DFT results

formula, theory, remark, result
Fd-3m Si(110) on Pnma La2TiO5(001), r2SCAN+rVV10 with HSE06 band edges, -, valence band offset (Si relative to La₂TiO₅) 3.31 eV; conduction band offset (Si relative to La₂TiO₅) -0.666 eV
tetragonal W₅Si₃(101) grown on orthorhombic SiS₂(100), r2SCAN+rVV10, -, shortest film–substrate distance 2.37 Å; dipole-induced potential shift at the interface -0.0253 eV
Pm-3m Ti3AlC(110) on I-42d CuGaS2(110), r2SCAN+rVV10 with HSE06 band edges, this method failed a lab check: a barrier's change between two metals on one substrate, Schottky barrier to the conduction band 0.870 eV; Schottky barrier to the valence band 1.31 eV
cubic ScNiSb(110)/tetragonal CuInSe₂(110), r2SCAN+rVV10 with HSE06 band edges, -, valence band offset (ScNiSb relative to CuInSe₂) 1.21 eV; conduction band offset (ScNiSb relative to CuInSe₂) 0.831 eV
hexagonal SrCuAs(101̄0)/cubic Si(100), r2SCAN+rVV10 with HSE06 band edges, -, valence band offset (SrCuAs relative to Si) 0.546 eV; conduction band offset (SrCuAs relative to Si) -0.0450 eV
MgCl₂/In2Se3-oct vdW heterojunction, r2SCAN+rVV10, -, binding energy per unit area 9.76 meV/Å²; interfacial distance 3.55 Å; interface dipole (ID) -0.0617 eV
rhombohedral Bi(011̄2) grown on monoclinic AlGa₃N₄(010) [wurtzite (11-20)], r2SCAN+rVV10, -, shortest film–substrate distance 2.78 Å; dipole-induced potential shift at the interface -0.505 eV
"cubic Fe(110) grown on 1T-PdTe₂(0001), lattice match 2", r2SCAN+rVV10, -, separation work 2.23 J/m^2; shortest film–substrate distance 2.59 Å; contact potential across the interface 0.185 eV
cubic SrTiO₃(100) grown on rhombohedral NaTmS₂(101̄4), r2SCAN+rVV10, -, separation work 1.71 J/m^2; shortest film–substrate distance 2.39 Å; dipole-induced potential shift at the interface -0.560 eV
zinc-blende ZnTe(110) grown on cubic CsBr(110), r2SCAN+rVV10, -, separation work 0.223 J/m^2; shortest film–substrate distance 3.99 Å; dipole-induced potential shift at the interface 0.158 eV
Fm-3m ThN(111) on Fm-3m TiC(100), r2SCAN+rVV10, -, separation work 2.87 J/m^2; shortest film–substrate distance 2.51 Å; contact potential across the interface -0.901 eV
trigonal TiSe₂(0001)/monoclinic SrSiO₃(111̄) interface, r2SCAN+rVV10 with HSE06 band edges, this method failed a lab check: a barrier's change between two metals on one substrate, Schottky barrier to the conduction band 3.24 eV; Schottky barrier to the valence band 3.22 eV
W₀.₅Mo₀.₅Te₂/MoSeS vdW heterojunction, r2SCAN+rVV10 with HSE06 band edges, -, conduction band offset (W0.5Mo0.5Te2 relative to MoSeS) 0.630 eV
cubic SrO(100) grown on rock-salt MgO(100), r2SCAN+rVV10, -, separation work 0.521 J/m^2; shortest film–substrate distance 2.21 Å; dipole-induced potential shift at the interface -0.793 eV
"orthorhombic Co₂Si(001)/cubic PbSe(110) interface, lattice match 2", r2SCAN+rVV10 with HSE06 band edges, this method failed a lab check: a barrier's change between two metals on one substrate, Schottky barrier to the valence band 0.612 eV
InSe(0001) [P6̄m2] grown on cubic PbS(111), r2SCAN+rVV10, -, separation work 0.272 J/m^2; shortest film–substrate distance 3.51 Å; dipole-induced potential shift at the interface 0.658 eV